Simulation summary

Y3AgO6 [P-1], (1-10) surface, ending in O over O and O by DFT (r2SCAN) -> filled surface states above valence top 0.20 eV, tensile surface stress averaged over directions 1.4 N/m
geikielite (MgTiO3) [R-3], (10-14) surface, ending in O over 2 O by DFT (r2SCAN) -> filled surface states above valence top 0.42 eV, tensile surface stress averaged over directions 1.5 N/m
BaMg₂(PO₄)₂ [#148], (0001)-oriented surface, outermost layer a half layer of Ba, subsurface O by DFT (r2SCAN) -> filled surface states above valence top 0.14 eV, tensile surface stress averaged over directions -0.3 N/m
cesium sodium hexacyanocobaltate(III) [#14], (101̄)-oriented surface, outermost layer N, subsurface N, C and C by DFT (r2SCAN) -> filled surface states above valence top 0.31 eV, tensile surface stress averaged over directions 0.0 N/m
strontium zinc oxide [#62], (102)-oriented surface, outermost layer O, subsurface ZnO, Zn and O by DFT (r2SCAN) -> filled surface states above valence top 0.92 eV, empty surface states below conduction bottom 0.23 eV, tensile surface stress averaged over directions -0.4 N/m
pentahydroborite (CaB₂O(OH)₆·2H₂O), (100)-oriented surface, outermost layer a half layer of H, subsurface O, H, a half layer of H and H by r²SCAN+rVV10 -> filled surface states above valence top 0.11 eV, empty surface states below conduction bottom 0.29 eV, tensile surface stress averaged over directions 0.0 N/m
monoclinic scandium oxyfluoride [#14], (100)-oriented surface, outermost layer F, subsurface Sc by DFT (r2SCAN) -> filled surface states above valence top 0.25 eV, empty surface states below conduction bottom 0.16 eV, tensile surface stress averaged over directions 0.7 N/m
C10H9AgF3N3O3S [P-1], (1-12) surface, ending in 2 F over H (out of 4 H), H, C (out of CONH), C (out of C4ON), CF, ON (out of CONS), half a plane of C4H6, CS (out of CONS), C, C3ON (out of C4ON), ONH (out of CONH), Ag, 3 H (out of 4 H) and 2 F by r²SCAN+rVV10 -> filled surface states above valence top 0.10 eV, tensile surface stress averaged over directions 0.1 N/m
Sm₂(CN₂)₃ [#12], (100)-oriented surface, outermost layer N, subsurface C by DFT (r2SCAN) (remark: 4f levels left out) -> filled surface states above valence top 0.24 eV, tensile surface stress averaged over directions 1.5 N/m
omeiite (OsAs₂) [#58], (010)-oriented surface, outermost layer As, subsurface Os by DFT (r2SCAN) -> filled surface states above valence top 0.29 eV, empty surface states below conduction bottom 0.12 eV, tensile surface stress averaged over directions 0.9 N/m
M'-ytterbium tantalate, (001)-oriented surface, outermost layer a half layer of O, subsurface O, YbTa, O and 2 O by DFT (r2SCAN) -> filled surface states above valence top 0.24 eV, empty surface states below conduction bottom 0.19 eV, tensile surface stress averaged over directions 3.5 N/m
CaSnTeO6 [P-31c], (0001) surface, ending in half a plane of Ca over 3 O by DFT (r2SCAN) -> filled surface states above valence top 0.24 eV, tensile surface stress averaged over directions -1.4 N/m
BaCuF₄ [#36], (110)-oriented surface, outermost layer F, subsurface Ba by DFT (r2SCAN) -> filled surface states above valence top 0.33 eV, tensile surface stress averaged over directions -1.0 N/m
LiGdCl₄ [#88], (112)-oriented surface, outermost layer a half layer of Cl, subsurface Cl, a half layer of Cl and Cl by DFT (r2SCAN) -> filled surface states above valence top 0.48 eV, tensile surface stress averaged over directions 0.8 N/m
zircon-type yttrium orthovanadate, (101)-oriented surface, outermost layer Y, subsurface 2 O by DFT (r2SCAN) -> filled surface states above valence top 0.22 eV, tensile surface stress averaged over directions 0.0 N/m
indium oxide [#60], (100)-oriented surface, outermost layer O, subsurface In by DFT (r2SCAN) -> filled surface states above valence top 0.36 eV, tensile surface stress averaged over directions -0.3 N/m